{"formula": "the reaction O2* → 2 O* on Rh(211) precovered with 1.7 (EtCp) per nm²", "case": "1.78 nm² cell", "xc": "RPBE//rev-vdW-DF2", "remark": "the clean surface's value is doubtful; the clean surface's cell may differ in width", "ETS(covered) − ETS(clean), both relative to the gas phase [eV]": -0.15}
{"formula": "reaction H2* → 2 H* on Si-terminated PtSi(011) (axes b < a < c) precovered with 12.7 Pt per nm²", "case": "cell cross-section 1.58 nm^2", "xc": "RPBE//rev-vdW-DF2", "remark": "the layer has a lower arrangement that the search missed; the surface itself rearranges; counts from the reactant's rearranged layer; the layer is metastable; the clean surface was searched harder than the layer; it binds differently on the clean surface", "ETS(covered) − ETS(clean), both relative to the gas phase [eV]": -0.39}
{"formula": "decomposition of surface-bound HCHO to surface-bound HCO and H on Ir(111) with 2.9 coadsorbed PF₃ per nm²", "case": "cell cross-section 1.03 nm^2", "xc": "r²SCAN+rVV10//rev-vdW-DF2", "remark": "the same calculation in rev-vdW-DF2 missed its lab check on clean surfaces' barriers; the saddle is mainly another motion than the bond's breaking; the clean surface's value is doubtful", "ETS(covered) − ETS(clean), both relative to the gas phase [eV]": -0.03}
{"formula": "reaction Ru(dmbd)(CO)3* → Ru(CH3C(CH2)C(CH2)CH2)(CO)3* + H* on Ru(10-15) precovered with 5.9 O per nm²", "case": "1.69 nm² cell, dmbd: 2,3-dimethylbutadiene", "xc": "optB88-vdW//rev-vdW-DF2", "remark": "the same calculation in rev-vdW-DF2 missed its lab check on clean surfaces' barriers; the barrier may be too high, as the path starts above the reactants' lowest state; the layer rearranges into a higher form than its reference, and a lower one may exist; the search may have missed a lower arrangement of the layer; the clean surface was searched harder than the layer; it binds differently on the clean surface", "ETS(covered) − ETS(clean), both relative to the gas phase [eV]": 2.28}
{"formula": "SiH₂N(CH₃)₂–H bond-breaking step SiH₃N(CH₃)₂* → SiH₂N(CH₃)₂* + H* on Si-terminated NbSi₂(101̄2) with 7.8 CH₃ nm⁻² preadsorbed", "case": "cell cross-section 1.53 nm^2", "xc": "optB88-vdW//rev-vdW-DF2", "remark": "the same calculation in rev-vdW-DF2 missed its lab check on clean surfaces' barriers; the surface itself rearranges; may include a further rebuilding of the surface; getting through the layer probably has a higher barrier; it binds differently on the clean surface", "ETS(covered) − ETS(clean), both relative to the gas phase [eV]": 1.55}
{"formula": "splitting of surface-bound Si₃H₈ into surface-bound SiH₃SiH₂SiH₂ and H on the Ni/Si-terminated (111) face of NiSi already carrying 6.9 adsorbed chlorine atoms per square nanometer", "case": "cell cross-section 1.16 nm^2", "xc": "RPBE//rev-vdW-DF2", "remark": "it binds differently on the clean surface", "ETS(covered) − ETS(clean), both relative to the gas phase [eV]": 0.67}
{"formula": "reaction Si₃H₈* → SiH₃SiH₂SiH₂* + H* on Si-terminated CoSi₂(111) precovered with 3.4 acac per nm²", "case": "1.49 nm² cell, acac: acetylacetonate", "xc": "r²SCAN+rVV10//rev-vdW-DF2", "remark": "the same calculation in rev-vdW-DF2 missed its lab check on clean surfaces' barriers; the layer has a lower arrangement that the search missed; the clean surface's cell may differ in width; the clean surface's value is doubtful; it binds differently on the clean surface", "ETS(covered) − ETS(clean), both relative to the gas phase [eV]": 1.15}
{"formula": "reaction SiH3CH3* → SiH2CH3* + H* on Si-terminated tetragonal MoSi2(112) precovered with 3.6 (Cp) per nm²", "case": "cell cross-section 1.65 nm^2", "xc": "rev-vdW-DF2", "remark": "this method missed its lab check on clean surfaces' barriers; the layer rearranges into a higher form than its reference, and a lower one may exist; the search may have missed a lower arrangement of the layer; the clean surface's cell may differ in width; it binds differently on the clean surface", "ETS(covered) − ETS(clean), both relative to the gas phase [eV]": 0.73}